First-principles data

formula  space group  method  remark  calculated band gap [eV]  experiment
Ca₂Ru₂GeSi  P4mm  HSE06  -  0.00  -
Y5PdTe4  I4/m  HSE06  -  0.00  -
Ca₂Sb₂O₂Se₃  C2/m  HSE06  -  0.63  -
Y₂Fe₅Al₅  Pmmm  r²SCAN  -  0.00  -
Y₃Pd₂CuAl₃  P6̄2m  r²SCAN  -  0.00  -
rhombohedral CuFeO₂  -  HSE06  -  1.69  band gap 1.5 eV (delafossite, indirect, approximate)
BaNd2PtO5  P4/mbm  GW (G₀W₀@r²SCAN)  4f levels left out  4.05  -
Ba₂SnTe₃  C2/c  HSE06  -  2.21  -
SrYCoO₄  I4mm  HSE06  -  3.03  -
NaLi₂Mg₂SbO₆  C2/m  HSE06  -  5.49  -
YUAsO  P4/nmm  HSE06  -  0.00  -
KAg₂BiF₈  P1̄  r²SCAN  -  1.17  -
Na₄PoSe  P4/mmm  HSE06  -  2.12  -
TlCr₂Se₄  P2/m  r²SCAN+rVV10  -  0.00  -
Y4GaGeN  Cmcm  r²SCAN  -  0.00  -
CsKCoI₄  P2₁/m  r²SCAN+U+rVV10  -  2.60  -